At the r2SCAN level, the (112̄0) surface of Sr₆YGa(BO₃)₆ in No. 148 (outermost layer SrO, subsurface Sr, from the bulk band edges) shows an electron affinity (EA) of -1.08 eV.